metal–ferroelectric–metal stack (P4mm PbZr$_{0.5}$Ti$_{0.5}$O$_3$ (001) film, NiAl (001) electrodes with Ni termination, short-circuited), 17 cation planes thick, ending in (Zr,Ti)O2, ordered alloy, CsCl-type NiAl strained to fit the film, abrupt single-domain model; PBEsol on r2SCAN+rVV10 geometries (remark: the same calculation in r2SCAN+rVV10 missed its lab check; carriers spilled into the film in r2SCAN+rVV10, so barriers and fields reflect a pinned band edge, not the interface; includes any change in the interface's bonding); electron barrier with polarization pointing away from the electrode minus that with it pointing toward the electrode: 1.23 eV
alpha-alumina [R$\bar{3}$c, No. 167], N dopant on an O site paired with a Zr dopant on an Al site, charge 0, atom: Al with 1 N at 1.84 Å and 5 O at 1.86 to 2.01 Å, 1.8 Å from the defect; r2SCAN ΔSCF (remark: such values missed their lab check, which had only other elements); ΔE$_B$(Al 2p) relative to the perfect crystal: -0.56 eV; initial-state contribution to the Al 2p core-level shift relative to the perfect crystal: -0.41 eV; final-state contribution to the Al 2p core-level shift relative to the perfect crystal: -0.15 eV
the gas-phase reaction Pd(PF3)3 → Pd(PF3)2 + PF3; a collision-limit estimate on PBE0-D3(BJ) (remark: not checked against measurements); upper limit of log10 k∞ (k∞ in s⁻¹) at 200 °C: 7.5; upper limit of log10 k∞ (k∞ in s⁻¹) at 300 °C: 9.5; upper limit of log10 k∞ (k∞ in s⁻¹) at 400 °C: 10.9
Ru(0001) with 1 ML of H in fcc sites, C atom (in C8H22N2Si; bonded to 3 C and N; C-C 1.52 to 1.53 Å, C-N 1.54 Å) of reacted SiH2(NHtBu)2 (turned into C8H23N2Si (with H from the slab, on Ru)), adsorbed at a surface density of 0.63 × 10¹⁴ per cm²; PBEsol ΔSCF on r2SCAN+rVV10 geometries (remark: its lab check passed, but had no case like this; other products may be lower; the hole is probably overscreened in this small cell; a charge-transfer final state, so the main line may lie higher); C 1s core-level binding energy relative to E$_F$ (calibrated against one experimental peak): 287.26 eV